compound & space group & theory & volume [Å³ per atom] \\
\hline
Pt$_9$RhNb$_2$ & P4/mmm & r2SCAN & 15.4 \\
Sr2FeGe2O7 & P21212 & r2SCAN+U & 15.1 \\
Nb$_3$PuBa$_4$O$_{12}$ & Im$\bar{3}$m & r2SCAN & 14.8 \\
CuTlRbCl$_5$ & C2/c & r2SCAN+rVV10 & 28.2 \\
ScHfZn & I4mm & r2SCAN & 19.9 \\
RhBaBN & P4/nmm & r2SCAN & 15.9 \\
GaMn$_2$Zr$_3$ & P4/mmm & r2SCAN & 18.9 \\
V$_3$F$_{10}$ & Pmma & r2SCAN+U & 12.9 \\
CaHf2N3 & P63/mmc & r2SCAN & 12.5 \\
LiAgHgBr4 & Imma & r2SCAN+rVV10 & 27.1 \\
C$_{30}$H$_{24}$CdN$_4$O$_8$ & P$\bar{1}$ & r2SCAN+rVV10 & 9.8 \\
KBaAuS2 & P2/c, No. 13 & r2SCAN+rVV10 & 29.3 \\
Mg2Fe3O8 & C2/m & r2SCAN+U & 10.5 \\
Cr$_2$BiTlO$_8$ & P$\bar{3}$ & r2SCAN & 17.1 \\
CaPt3AuB & P6/mmm & r2SCAN & 16.6 \\
SnAcCa$_2$N & P4/mmm & r2SCAN+rVV10 & 25.7 \\
CuRb$_2$AsO$_4$ & P2$_1$/m & r2SCAN & 18.9 \\
NiCe & Cmcm & r2SCAN & 20.5 \\
ZrPa$_3$Cs$_3$Te$_8$ & R$\bar{3}$m & r2SCAN+rVV10 & 40.2 \\
AuCuSc$_2$ & P4/mmm & r2SCAN & 18.3 \\
Np$_2$CeBa$_3$O$_9$ & P$\bar{3}$m1 & r2SCAN & 17.5 \\
Ti6O7 & P-1 & r2SCAN+U & 11.0 \\
perovskite RhScO$_3$ & - & r2SCAN & 10.4 \\
Rb4La3CeS8 & R-3m & r2SCAN+rVV10 & 30.2 \\